Calculated properties

## ordered ScAl₀.₂₅Ga₀.₇₅ (space group Cm)
DFT (r2SCAN) results
ρ: 4.373 g/cc
b lattice parameter: 8.212 Å
cell length c: 5.596 Å
conventional unit-cell parameter β: 108.9 degrees
average bond length from Ga to its 9 closest atoms: 2.837 Å
average bond length from Al to its 9 closest atoms: 2.841 Å